Simulation summary

Crystal  Symmetry  Case  Theory  Remark  Result
Zr2WMoS8  Pmm2  neutral F interstitial, 24-atom cell, from the pure elements  rVV10  doubtful: the cell, or its vacuum, may be too small for this result  formation energy E_f -1.69 eV
HfNb2MoO6  R3  -  SCAN+rVV10  -  computed electronic band gap 0.00 eV
magnesium lanthanum iridium silicide MgLaIrSi₂  I4̄m2  (100) facet, film 8.2 angstroms in thickness  N12  -  density of states within about 0.2 eV of the Fermi energy 0.703 states/eV per atom
WMo5Co7  R3m  Ta substituting for W, 1 in 4  GGA-PBEsol  -  cell parameter a 4.694 Å; unit-cell parameter c 25.18 Å; ⟨d⟩ from the doped site to its 16 NNs 2.777 Å; lattice volume change on a per-atom basis 0.259 %
Sr4HgPb2  R-3m  In substituting for Pb, 1 in 8  r²SCAN  -  cell parameter a 5.712 Å; unit-cell parameter c 28.04 Å; ⟨d⟩ from the doped site to its 8 NNs 3.520 Å; lattice volume change on a per-atom basis 0.034 %
lanthanum gold antimonide La₂AuSb₄  P4̄m2  neutral Sb_Au, supercell size: 28 atoms, reference: pure elements  rSCAN  doubtful: it includes the strain energy of another functional's geometry  formation energy E_f 1.21 eV
intermetallic RuIr  P6̄m2  (112̄0) facet, film 4.1 angstroms in thickness  GGA-PBEsol  -  γ_surf 3.54 J m-2
perovskite ZnGeO₃  Pnma  Sn_Zn, 1 of 8 replaced  PBEsol+D3(BJ)  -  computed maximum gap around the Fermi energy 1.350 eV; computed occupied-unoccupied gap 0.299 eV